Computed values

| Formula | Case | Theory | Remark | Intrinsic coercive field for forward switching, from the steepest slope of the energy path [MV/cm] | Intrinsic coercive field from max. dE/dP along the path, backward switching [MV/cm] |
|---|---|---|---|---|---|
| Ce-doped polar orthorhombic (Pca2_1) HfO2 with Ce on 6.25% of cation sites, the dopants filling adjacent cation planes normal to the polar phase's c axis in turn | Hf30Ce2O64 cell, zero applied stress, homogeneous P reversal with polar → spacer and spacer → polar layer transformation | r²SCAN+rVV10 | this method missed its lab check; another path to the same state is lower; real films switch at far lower fields | 15.8 | 15.9 |